intermetallic CaCu2Al (R-3m) | PBEsol | DOS near EF (about ±0.4 eV): 0.438 states/eV per atom
Ge5Si2C (Cmm2), neutral Ge vacancy (site 3 of 3), 32 atoms per supercell | LDA | DOS near EF (about ±0.4 eV): 0.260 states/eV per atom
calcium rhodium indium antimonide Ca2Rh4InSb3 (P-4m2) | r2SCAN+SOC | DOS near EF (about ±0.4 eV): 0.553 states/eV per atom
TiNbMo2 (P4/mmm) | r2SCAN | DOS near EF (about ±0.4 eV): 1.149 states/eV per atom
NpTe (neptunium monotelluride) (Fm-3m), Br-on-Te substitution, 1 out of 16 | r2SCAN | DOS near EF (about ±0.4 eV): 1.405 states/eV per atom | DOS spin polarization near EF: 72.05 % | total magnetization of the cell: 71.74 Bohr magnetons | largest local magnetic moment (spin contribution): 4.224 Bohr magnetons
V2MoFe (Pmma) | PBEsol+SOC | DOS near EF (about ±0.4 eV): 0.933 states/eV per atom | largest local magnetic moment (spin contribution): 0.929 Bohr magnetons | maximum on-site orbital magnetic moment (absolute value): 0.024 Bohr magnetons
intermetallic Y5Rh2Pd (Fmmm) | r2SCAN | DOS near EF (about ±0.4 eV): 0.803 states/eV per atom
titanium selenide Ti3Se4 (P6_3/m) | LDA | DOS near EF (about ±0.4 eV): 0.532 states/eV per atom
PdBaGeSi2 (I4mm), neutral Pd vacancy, 45 atoms per supercell | r2SCAN+SOC | DOS near EF (about ±0.4 eV): 0.352 states/eV per atom
TiSn2PtSe8 (P2/m) | r2SCAN+rVV10+SOC | DOS near EF (about ±0.4 eV): 0.235 states/eV per atom
strontium indium oxide Sr3InO (Pm-3m) | HSE06 | DOS near EF (about ±0.4 eV): 0.537 states/eV per atom
cerium chromium manganese oxide CeCr4Mn3O12 (Im-3) | PBEsol (remark: not the ground state; doubtful: the average over energy may be far from the value at the Fermi level itself, and can even change the other way) | DOS near EF (about ±0.4 eV): 0.589 states/eV per atom
B7N5P2 (R3m), Si-on-P substitution (site 2 of 2), 12.5% Si-doped | PBEsol+D3(BJ) (remark: doubtful: the result may owe much to the strain of another method's geometry) | DOS near EF (about ±0.4 eV): 0.072 states/eV per atom
intermetallic SrMg7Al5 (Cm) | vdW-DF-C09 | DOS near EF (about ±0.4 eV): 0.392 states/eV per atom
intermetallic FeRhNi2 (P4/mmm), neutral antisite Rh on the Fe sublattice, 32 atoms per supercell | r2SCAN+rVV10 | DOS near EF (about ±0.4 eV): 0.648 states/eV per atom | DOS spin polarization near EF: -36.45 % | total magnetization of the cell: 42.68 Bohr magnetons | largest local magnetic moment (spin contribution): 3.307 Bohr magnetons
intermetallic SrCa2Pt9 (R-3m), Zr-on-Sr substitution, 1 out of 4 | PBEsol | DOS near EF (about ±0.4 eV): 0.609 states/eV per atom
GeSi7C2 (R3m) | WC | DOS near EF (about ±0.4 eV): 0.102 states/eV per atom
calcium yttrium zirconium nitride CaY3Zr2N6 (C2/m) | PBEsol | DOS near EF (about ±0.4 eV): 0.141 states/eV per atom
chromium tungsten boride CrW7B8 (C2) | r2SCAN | DOS near EF (about ±0.4 eV): 0.352 states/eV per atom | mixing enthalpy with respect to I41/amd CrB and I41/amd WB: 4.879 meV/atom
palladium gallium fluoride PdGaF6 (P-1), neutral F vacancy (site 2 of 3), 32 atoms per supercell | r2SCAN | DOS near EF (about ±0.4 eV): 0.375 states/eV per atom
CoAl6Si2 (P31m), Ge substituting for Si, 1 in 12 | r2SCAN | DOS near EF (about ±0.4 eV): 0.240 states/eV per atom
LaNb2Ni9 (C2/m) | HSE06 | DOS near EF (about ±0.4 eV): 0.719 states/eV per atom
tantalum niobium indium sulfide Ta2NbIn2S6 (C2), Te-on-S substitution, 1 out of 18 | HSE06 | DOS near EF (about ±0.4 eV): 0.218 states/eV per atom
hafnium zinc gallium nitride Hf4ZnGaN2 (P-6m2), Cd-on-Zn substitution, 1 out of 4 | r2SCAN | DOS near EF (about ±0.4 eV): 0.299 states/eV per atom